Calculated properties

rutile-type OsO2 was studied in DFT (PBEsol) (remark: doubtful), where its mean distance to the closest neighbouring atom equals 1.953 Å.
trigonal Al3Pt2 (space group P-3m1) (lattice parameters set to Pt2Cu3 values) was studied in DFT (PBEsol), where its mean distance to the closest neighbouring atom equals 2.443 Å and its average first-shell bond length around the Al site equals 2.685 Å.
NaCl-type ScS (uniaxial ε_[110] = +2.25%, ε⊥ = 0) was studied in DFT (PBEsol), where its mean distance to the closest neighbouring atom equals 2.573 Å, its shortest bond length from S to its first coordination sphere equals 2.573 Å and its distance from sulfur to the furthest atom in its first coordination sphere equals 2.602 Å.
cubic V2Mo (space group Fd-3m) (lattice parameters set to TaV2 values) was studied in DFT (PBEsol), where its mean distance to the closest neighbouring atom equals 2.636 Å and its mean distance between the molybdenum site and the 16 closest atoms equals 2.955 Å.
Li2F (space group P-3m1) (on the lattice of Ag2F) was studied in DFT (PBEsol), where its mean distance to the closest neighbouring atom equals 2.107 Å and its mean distance between the lithium site and the 3 closest atoms equals 2.107 Å.
rhombohedral GaInN2 (space group R3m) (uniaxial ε_[0001] = +1%, ε⊥ = 0) was studied in DFT (PBEsol), where its mean distance to the closest neighbouring atom equals 2.000 Å, its shortest bond length from N to its first coordination sphere equals 1.932 Å and its distance from nitrogen to the furthest atom in its first coordination sphere equals 2.175 Å.
Within DFT (PBEsol), trigonal Cd3Pd2 (space group P-3m1) (lattice parameters set to Pd2In3 values) is found to have a mean distance to the closest neighbouring atom of 2.746 Å and an average first-shell bond length around the Cd site of 2.951 Å.
Within r2SCAN meta-GGA, hexagonal LiI (space group P63mc) (under +4.5% shear between [11-20] and [0001]) (remark: doubtful: the cells may differ in a second way, such as a distortion that only some of them made, so their differences needn't come from the stated change) is found to have a mean distance to the closest neighbouring atom of 2.759 Å, a shortest bond length from I to its first coordination sphere of 2.759 Å and a distance from iodine to the furthest atom in its first coordination sphere of 2.777 Å.
cubic Na2Se (space group Fm-3m) (lattice parameters set to Na2S values) was studied in DFT (PBEsol), where its mean distance to the closest neighbouring atom equals 2.819 Å and its mean distance between the selenium site and the 8 closest atoms equals 2.819 Å.
Within DFT (PBEsol), face-centered tetragonal In (ε_[100] = -1.2%, uniaxial) (remark: doubtful: the k-mesh, or the interpolation on it, may be too coarse) is found to have a mean distance to the closest neighbouring atom of 3.275 Å and an average Poisson strain of 0.539 %.
fluorite-type PtGa2 (space group Fm-3m) (+2% biaxial strain in the (110) plane, other dimensions held) was studied in DFT (PBEsol), where its mean distance to the closest neighbouring atom equals 2.594 Å, its shortest bond length from Pt to its first coordination sphere equals 2.594 Å and its distance from platinum to the furthest atom in its first coordination sphere equals 2.604 Å.
cubic NiLuSb (space group F-43m) (lattice parameters set to ScNiSb values) was studied in DFT (PBEsol), where its mean distance to the closest neighbouring atom equals 2.614 Å and its mean distance between the lutetium site and the 4 closest atoms equals 2.614 Å.